First-principles data

Formula; Space group; Method; Remark; Result
RhPdNi2Ge2 (rhodium palladium nickel germanide); P4mm; r2SCAN; -; product of resistivity and electron mean free path along the c direction 18.88 10⁻¹⁶ Ω m²
LaPdAs (lanthanum palladium arsenide); I4_1md; SevenNet-0 (machine-learned potential); -; E_f -1.25 eV/atom
NaLi3ZrSe4 (sodium lithium zirconium selenide); P-43m; r2SCAN; without LO-TO splitting; ω_max(Γ) 406 cm^-1
TaNbCo3Ag; R3m; PBEsol; without LO-TO splitting; ω_max(Γ) 384 cm^-1